crystal	space group	system	method	remark	result
Al6AgLa	P4/mmm	on the lattice of SrAgAl6	PBEsol+D3(BJ)	-	density of states within about 0.2 eV of the Fermi energy 0.331 states/eV per atom
Pd2Ti	Immm	-	DFT-HSE06	-	density of states within about 0.2 eV of the Fermi energy 0.338 states/eV per atom; average Fermi velocity 5.445 10⁵ m/s
GaAuMgSr	R3m	-	DFT-r2SCAN	-	density of states within about 0.2 eV of the Fermi energy 0.544 states/eV per atom; orientationally averaged unscreened plasma frequency 4.512 eV; intraband plasma frequency ωp (E ∥ ab) 5.124 eV; Drude plasma energy ħω_p along the c axis 2.923 eV; orientation-averaged ρλ product 17.30 10⁻¹⁶ Ω m²; (ρλ)_ab 14.07 10⁻¹⁶ Ω m²
NiPt2Fe	P4/mmm	-	DFT (LDA)	-	density of states within about 0.2 eV of the Fermi energy 1.085 states/eV per atom; average Fermi velocity 2.834 10⁵ m/s; degree of spin polarisation around EF -54.71 %; highest spin moment of any atom 2.936 μB
CaScSe2	P4/mmm	-	DFT-HSE06	-	density of states within about 0.2 eV of the Fermi energy 0.275 states/eV per atom; average Fermi velocity 8.444 10⁵ m/s
Fe3WSi2	P4/mmm	+1.5% uniaxial strain along [100]	LDA (VWN)	-	density of states within about 0.2 eV of the Fermi energy 0.524 states/eV per atom
InCu2	Cmcm	+1.5% biaxial strain in the (001) plane, other dimensions held	DFT (LDA)	-	density of states within about 0.2 eV of the Fermi energy 0.266 states/eV per atom; E_strained − E_unstrained 4.237 meV per atom; average in-plane stress (tensile positive) 3.043 GPa
ZnPt2Cu	I-4m2	-	HSE03	-	density of states within about 0.2 eV of the Fermi energy 0.449 states/eV per atom; average Fermi velocity 6.008 10⁵ m/s
Ge2Si3C3	P3m1	-	DFT-PBEsol	-	density of states within about 0.2 eV of the Fermi energy 0.246 states/eV per atom
AgCu4Y	F-43m	-	MS2	-	density of states within about 0.2 eV of the Fermi energy 0.582 states/eV per atom
Y3Ag2In	P4/mmm	-	optB88-vdW	-	density of states within about 0.2 eV of the Fermi energy 0.820 states/eV per atom
TiYSb	P4/nmm	-	r2SCAN+SOC	-	density of states within about 0.2 eV of the Fermi energy 0.912 states/eV per atom
L12 Pd3Ti	Pm-3m	-1.5% biaxial strain in the (111) plane	HISS	doubtful: the average over energy may be far from the value at the Fermi level itself, and can even change the other way	density of states within about 0.2 eV of the Fermi energy 0.279 states/eV per atom
Co3GeAl2	P4/mmm	-	r2SCAN+SOC	-	density of states within about 0.2 eV of the Fermi energy 0.338 states/eV per atom; highest spin moment of any atom 0.715 μB; largest single-atom μ_orb (magnitude) 0.017 μB
Nb4B2SnSe	P-6m2	on the lattice of Nb4B2SnS	DFT-HSE06	-	density of states within about 0.2 eV of the Fermi energy 0.303 states/eV per atom
Ta3ZrGe2	Fmm2	-	optB88-vdW	-	density of states within about 0.2 eV of the Fermi energy 0.579 states/eV per atom
TcLiF6	Fm-3m	-	DFT-r2SCAN	-	density of states within about 0.2 eV of the Fermi energy 1.705 states/eV per atom
RuRb2Br6	Fm-3m	-	PBEsol+SOC	-	density of states within about 0.2 eV of the Fermi energy 0.603 states/eV per atom; highest spin moment of any atom 1.356 μB; largest single-atom μ_orb (magnitude) 0.259 μB
Ti2CN	Cmc21	-	DFT (LDA)	doubtful: the average over energy may be far from the value at the Fermi level itself, and can even change the other way	density of states within about 0.2 eV of the Fermi energy 0.729 states/eV per atom
Ni3MgB	Pm-3m	-	DFT (LDA)	-	density of states within about 0.2 eV of the Fermi energy 0.728 states/eV per atom
AlNiRuSc	F-43m	-	GAM	-	density of states within about 0.2 eV of the Fermi energy 0.317 states/eV per atom; average Fermi velocity 3.532 10⁵ m/s
ScHfCu4	P4/mmm	on the lattice of ScHfAu4	r2SCAN+SOC	-	density of states within about 0.2 eV of the Fermi energy 0.374 states/eV per atom
CuTaTi	P4/nmm	-	optPBE-vdW	-	density of states within about 0.2 eV of the Fermi energy 0.968 states/eV per atom
IrSnTe4	C2/m	+4.5% uniaxial strain along [001], other dimensions held	DFT-r2SCAN	-	density of states within about 0.2 eV of the Fermi energy 0.462 states/eV per atom; E_strained − E_unstrained 19.84 meV per atom; longitudinal stress in uniaxial tension (+) or compression (−) 4.713 GPa
RhLaAsF	P4/nmm	-	DFT-HSE06	-	density of states within about 0.2 eV of the Fermi energy 0.209 states/eV per atom
4H-metallic silver	P63/mmc	+1.2% uniaxial strain along [11-20]	DFT-r2SCAN	-	density of states within about 0.2 eV of the Fermi energy 0.267 states/eV per atom; average Fermi velocity 14.18 10⁵ m/s; E_strained − E_unstrained 0.752 meV per atom; longitudinal stress in uniaxial tension (+) or compression (−) 1.121 GPa
BiIn2Te	R-3m	-	DFT-r2SCAN	-	density of states within about 0.2 eV of the Fermi energy 0.362 states/eV per atom; average Fermi velocity 9.474 10⁵ m/s; Voigt–Reuss–Hill shear modulus 20.71 GPa; VRH-averaged elastic modulus E 54.20 GPa; elastic constant C11 72.83 GPa; elastic constant C12 31.32 GPa
AuSr2	Pnnm	-1.2% biaxial strain in the (010) plane	OFR2	-	density of states within about 0.2 eV of the Fermi energy 0.614 states/eV per atom; E_strained − E_unstrained 1.399 meV per atom; average in-plane stress (tensile positive) -0.350 GPa
Ag2RhCu	P4mm	on the lattice of Ir2RhCu	MS1	-	density of states within about 0.2 eV of the Fermi energy 0.902 states/eV per atom; average Fermi velocity 3.254 10⁵ m/s
Sc3S4	I4/mmm	+1.6% biaxial strain in the (100) plane	DFT-r2SCAN	-	density of states within about 0.2 eV of the Fermi energy 0.284 states/eV per atom; E_strained − E_unstrained 6.657 meV per atom; average in-plane stress (tensile positive) 3.221 GPa
ZnNiLu2Si2	Pmm2	-	r2SCAN+rVV10	-	density of states within about 0.2 eV of the Fermi energy 0.480 states/eV per atom
ordered Hf0.25Ti0.75N	Pmm2	-	DFT-r2SCAN	-	density of states within about 0.2 eV of the Fermi energy 0.334 states/eV per atom